Within RPBE//r2SCAN+rVV10, the etch step (*O)SiF3 + H2O(g) → *OH + SiF3(OH)(g) (H2O breaking the last Si-O back bond; once the site has reacted with 2 HF) on amorphous SiO₂ surface with 4.1 OH nm⁻² (four-coordinate silicon site, initial bond distances 1.56, 1.57 and 1.57 Å to fluorine and 1.60 Å to oxygen, 1.45 nm² cell) (remark: not checked against measurements; a better way to the gas may need less; one patch of a glass that a learned potential made; one site of one small amorphous model; the surface is metastable, as it has a lower form) is found to have a product desorption energy of 0.03 eV.